Computed values

compound; space group; system; theory; remark; result
silver; Fm3̄m; S_Ag at the ISF on the (111) plane; r²SCAN (VASP); -; "Q_Bader(S), site nearest the fault plane -0.7 e; distance from S on the site closest to the fault plane to its nearest Ag neighbor 2.910 Å; S off-site displacement (site nearest the fault plane) 0.02 Å; Q_Bader(S), far from the fault -0.7 e; distance from S to its nearest Ag neighbor in the bulk-like region far from the fault 2.916 Å; distance of the S atom from its ideal site in the bulk-like region far from the fault 0.00 Å"
(101)-oriented α-cristobalite SiO₂ with a single-silanol surface concentration of 4.9 × 10¹⁴ cm⁻²; -; "S atom (in a molecule with no bond to the surface; bonded to 3 O and C) of intact adsorbed MeSO3H, at a coverage of 0.61/nm²"; r²SCAN on r²SCAN+rVV10 geometries; -; "ground-state QTAIM charge of S 3.19 e; Bader charge of S with the core hole (hole charge included) 2.36 e; increase in the adsorbate's Bader electron population with the core hole (an overestimate of the charge transfer) 0.08"
β-gallium oxide; C2/m; missing O atom neighboring substitutional S on the O site (VO–SO), charge 0, on the O site with 3 Ga at 1.84 to 1.94 Å, atom: S with 3 Ga at 2.23 to 2.27 Å and 4 O at 2.84 to 2.87 Å, part of the defect; DFT (r2SCAN); -; S Bader charge q (ground state) -0.97 e
Ir(111)-(2×2) with 0.25 ML of O in fcc sites; -; "S atom (in F2S; bonded to 2 F, and to O and Ir of the surface) of reacted SF4 (split into F2OS (with O from the slab, on Ir) and 2 × F (on Ir)), at a coverage of 0.98/nm²"; r²SCAN on r²SCAN+rVV10 geometries; other products may be lower; "ground-state QTAIM charge of S 2.61 e; Bader charge of S with the core hole (hole charge included) 1.98 e; increase in the adsorbate's Bader electron population with the core hole (an overestimate of the charge transfer) 1.22"